Simulation summary

According to HSE06, the (100) surface of Ba6PdAg5 (space group Cmmm) (8.4 Å film) has an electronic DOS in a window of about ±0.2 eV centered on the Fermi energy of 0.705 states/eV per atom.
At the r²SCAN level, the (001) surface of Co3PdNi (space group Cmcm) (6.0 Å film) shows an electronic DOS in a window of about ±0.2 eV centered on the Fermi energy of 0.768 states/eV per atom, a spin polarisation in the vicinity of the Fermi level of -62.29 % and a largest local magnetic moment (spin contribution) of 2.130 μB.
At the r²SCAN level, the (110) surface of CoCu3Al (space group I4mm) (7.5 Å film) shows an electronic DOS in a window of about ±0.2 eV centered on the Fermi energy of 0.435 states/eV per atom, a spin polarisation in the vicinity of the Fermi level of -16.84 % and a largest local magnetic moment (spin contribution) of 2.032 μB.
According to LDA, Pt₄Si (space group P4/nmm) (remark: doubtful) has an electronic DOS in a window of about ±0.2 eV centered on the Fermi energy of 0.602 states/eV per atom.
According to HSE12s, TaAuAl (space group P4/nmm) has an electronic DOS in a window of about ±0.2 eV centered on the Fermi energy of 0.374 states/eV per atom.
According to LDA, the (11-20) surface of La2CuSi (space group R3m) (6.3 Å film) has an electronic DOS in a window of about ±0.2 eV centered on the Fermi energy of 0.893 states/eV per atom.
According to HSE06, the (100) surface plane of RuB (space group Immm) (8.7 Å thick film) has an electronic DOS in a window of about ±0.2 eV centered on the Fermi energy of 0.266 states/eV per atom.
At the HISS level, the (100) surface of La3Cu (space group Pnma) (7.0 Å film) shows an electronic DOS in a window of about ±0.2 eV centered on the Fermi energy of 1.067 states/eV per atom.
According to HSE12s, the (10-10) surface plane of Ba₂PdSn₆ (space group P-3m1) (11.9 Å thick film) (remark: doubtful) has an electronic DOS in a window of about ±0.2 eV centered on the Fermi energy of 0.266 states/eV per atom.
At the rev-vdW-DF2 level, the (010) surface plane of CaPtAl (space group Pbcm) (11.3 Å thick film) (remark: doubtful) shows an electronic DOS in a window of about ±0.2 eV centered on the Fermi energy of 0.446 states/eV per atom.
At the GGA-PBEsol level, the (001) surface plane of Hf₂Sn (space group I4/mmm) (19.2 Å thick film) shows an electronic DOS in a window of about ±0.2 eV centered on the Fermi energy of 1.026 states/eV per atom.
At the LDA level, the (110) surface plane of FeNiZn₂ (space group P4/mmm) (3.7 Å thick film) shows an electronic DOS in a window of about ±0.2 eV centered on the Fermi energy of 0.607 states/eV per atom and a largest local magnetic moment (spin contribution) of 2.527 μB.
According to GGA-PBEsol, the (110) surface plane of Ca₄YIn₅ (space group P4/mmm) (8.0 Å thick film) (remark: doubtful) has an electronic DOS in a window of about ±0.2 eV centered on the Fermi energy of 0.770 states/eV per atom.
At the r²SCAN level, a (010) film of Pt₂B (slab thickness of about 8 Å) (remark: doubtful) shows an electronic DOS in a window of about ±0.2 eV centered on the Fermi energy of 0.269 states/eV per atom.
According to GGA-PBEsol, the (111) surface of Pu3Ga (space group Pm-3m) (7.7 Å film) (remark: not the ground state) has an electronic DOS in a window of about ±0.2 eV centered on the Fermi energy of 3.890 states/eV per atom and a spin polarisation in the vicinity of the Fermi level of 76.17 %.
According to r²SCAN, PdPt2Sb2 (space group R-3m) has an electronic DOS in a window of about ±0.2 eV centered on the Fermi energy of 0.356 states/eV per atom.